Calculated properties

formula; system; method; remark; decadic logarithm of the uptake rate ratio r(Mo(110))/r(SiO₂) at 150 °C
clean Mo(110) vs. amorphous SiO₂ with 4.1 OH/nm²; "initial uptake of tricarbonyl(trimethylenemethane)ruthenium after the inhibitor 3-hexyne (100 Pa; a full layer wherever it stays), 10 Pa precursor partial pressure"; transition-state theory on optB88-vdW//r²SCAN+rVV10 (no better than guessing on published processes); "r2SCAN+rVV10 missed its lab check on sticking probabilities; first steps on ideal surfaces, not a film's selectivity; one patch of a glass that a learned potential made; the reference surface relaxed to a lower form; the slab has a lower form; this approach missed its lab check on selectivity; uptake on Mo(110) is rough"; -16.5